monoclinic HfO2 [P21/c], Ba-Nb pair (Ba_Hf–Nb_Hf), charge 0, spin 1/2, about C1 symmetry, nucleus: Hf with 7 O at 2.03 to 2.22 Å, 2.17 Å from the atom with the most spin by r2SCAN on HSE06 geometries (remark: this charge is never the stable one; the isotropic part lacks core polarization) => isotropic hyperfine coupling constant of ¹⁷⁷Hf -9.81 MHz, axial part (A∥ − A_iso)/2 of the ¹⁷⁷Hf hyperfine tensor -0.56 MHz
ordered Hf0.5Zr0.5O2 [Pc], Al-vacancy pair (Al_Zr–Va_O), polar orthorhombic phase, Hf and Zr in alternate (001) planes, charge 0, spin 1/2, on the O site with 2 Hf and 2 Zr at a mean 2.19 Å, about C1 symmetry, nucleus: Hf with 6 O at 2.03 to 2.23 Å, 3.52 Å from the atom with the most spin by PBEsol on HSE06 geometries (remark: hardly checked against measurements for such a metal; the isotropic part lacks core polarization) => isotropic hyperfine coupling constant of ¹⁷⁷Hf 88.2 MHz, axial part (A∥ − A_iso)/2 of the ¹⁷⁷Hf hyperfine tensor 10.4 MHz
tetragonal HfO4Si [I41/amd], P-Ti pair (P_Si–Ti_Hf), charge -3, spin 1, about C1 symmetry, nucleus: Hf with 8 O at 2.11 to 2.35 Å, 3.55 Å from the atom with the most spin by DD-PBE0 on HSE06 geometries (remark: hardly checked against measurements for such a metal; the isotropic part lacks core polarization) => isotropic hyperfine coupling constant of ¹⁷⁷Hf 4.72 MHz, axial part (A∥ − A_iso)/2 of the ¹⁷⁷Hf hyperfine tensor -0.12 MHz